Computed values

At the binary-encounter-Bethe (BEB) theory on Hartree-Fock orbitals with an ωB97M-V threshold level, gaseous CH3CF3 (name: 1,1,1-trifluoroethane) shows a peak value of the total electron ionisation cross-section Q_ion of 6.77 Å².

At the HSE level, a vacancy–Li defect pair (V_In–Li_Zn) in InGaZnO4 in P2/m, No. 10 (cation-ordered structure, In site coordinated by 6 O, average distance 2.19 Å, total magnetic moment 2 μB for q = 0 and 1 μB for q = -1) (remark: the same atoms are lower as another defect) shows an acceptor level (0/1-) above Ev of 1.03 eV and an acceptor level (0/1-) below Ec of 1.99 eV.

According to r²SCAN, polar orthorhombic (Pca21) HfO2 with Ta on 12.5% of the cation sites and compensating vacancies on 3.12% of the cation sites (stress-free, one quasi-random Hf27Ta4O64 cell, single domain, axis 1 the long one and 3 along the polarization as counted from fluorite) (remark: not checked against measurements) has a piezoelectric coefficient e33 of -1.37 C m⁻², a piezoelectric coefficient e31 of -2.33 C m⁻², a piezoelectric coefficient e32 of -1.83 C m⁻², a piezoelectric coefficient e15 of -0.29 C m⁻² and a piezoelectric coefficient e24 of 0.46 C m⁻².

According to rev-vdW-DF2//r2SCAN+rVV10, the reaction Ru(dmbd)(CO)3 → Ru(dmbd)(CO)2* + CO* (Ru(dmbd)(CO)3 = tricarbonyl(2,3-dimethylbutadiene)ruthenium) at a full inhibitor layer of acetylacetone (enol) (bound by Hacac → C5H7O2* + ½ H2; 2.7 per nm²), less one molecule per cell, on pristine Cu(111) (1.48 nm² of surface per supercell) (remark: not checked against measurements; the inhibitors move aside, over an unknown barrier) has an adsorbed-product state energy with respect to the isolated reactants of -0.87 eV.

At the PBEsol ΔSCF on r2SCAN+rVV10 geometries level, an Al atom (bonded to 4 O of the surface) of the adsorbed product of the step O-H* + (O)2AlCl* → (O)3Al* + HCl (earlier: AlCl3 monomer binds at O-H and loses Cl as HCl, then the grafted group loses Cl as HCl to another O-H) on amorphous SiO2 with a surface OH density of 4.1 nm⁻² (θ = 0.69 nm⁻²) (remark: not checked against measurements; one small patch, and a learned potential made the glass; the surface is metastable, as it has a lower form; the product may have lower forms) shows an Al 2p3/2 XPS peak shift in binding energy, referenced to Al with 3 bonded Cl neighbours in AlCl3 vapour of -1.46 eV.

According to r2SCAN on r2SCAN+rVV10 geometries, a surface Ru atom (bonded to 9 Ru; 1.2 Å below the surface's top heavy atom; one of 4 alike) of Ru(0001) with one hcp-bound O atom per four top-layer Ru atoms (2×2 periodicity) has a ground-state partial charge on Ru from Bader analysis of 0.00 e and a Ru Bader charge (core-hole state, incl. hole charge) of -0.28 e.

At the r2SCAN ΔSCF on r2SCAN+rVV10 geometries level, an F atom (bonded to S; one of 5 alike) of intact adsorbed SF6 on monoclinic HfO2(-111) hydroxylated to 2.3 bridged and 2.3 terminal OH groups/nm² (θ = 0.76 nm⁻²) (remark: not checked against measurements; less sure, as electrons probably drifted into a level that the hole pulls down) shows a F 1s BE shift (reference: F attached to S in SF6 vapor) of -0.91 eV and a screening term in ΔEB(F 1s) relative to S-bound F in SF6(g) of -1.29 eV.

According to HSE06 (partly with r2SCAN force constants) + T-matrix and Boltzmann transport, a Mn-on-Si substitution (Mn_Si) in 3C-SiC in F-43m, No. 216 (defect charge +1, spin moment 2 μB, concentration 1·10²⁰ cm⁻³, neglecting scattering by free electrons and holes) (remark: the same calculation in r2SCAN missed its lab check on dopants that give free carriers; the defect's scattering is probably a little low; leaves out scattering by the defect's spin or reorientation; may not be converged in the phonon mesh; from a small supercell, whose images affect the defect strongly) has a LTC at 300 K with the defect modelled solely by changes in interatomic force constants of 376 W/m·K.